Calculated properties

C dangling bond (backed by three Si) with added SH near the interface of Al2O3 on 4H-SiC(0001), 1.1 Å into the 4H-SiC from interface 2, the C face, (000-1), of 4H-SiC against Al2O3 / r2SCAN meta-GGA (remark: one site in one model; the site was built around H, so may be tight; a lower structure may be missing; the passivant also bonds to other atoms; a nearby site is lower; a lower state of another sort isn't counted; its depth differs with its charge; not checked against measurements) / binding energy (positive if bound) relative to a free SH radical (charge 0 before and after) -0.20 eV / binding energy (positive if bound) relative to a free SH radical (Fermi level at the VBM of 4H-SiC) -0.20 eV / binding energy (positive if bound) relative to a free SH radical (Fermi level at mid-gap of 4H-SiC) -0.57 eV